Calculated properties

Si(111) with each topmost Si atom capped by a single H, gain peak (mostly the antisymmetric deformation of CH3 bonded to N; the higher in wavenumber of 2 such) in the infrared difference spectrum (after less before, reacting groups only, field normal to the surface, 20 cm-1 line width) of the step Si-H* + Hf(NEtMe)4 → Si-Hf(NEtMe)3* + HNEtMe, A_cell = 1.2 nm² by r²SCAN+rVV10 (remark: the product may have lower forms) -> vibrational frequency in the harmonic approximation 1503 cm^-1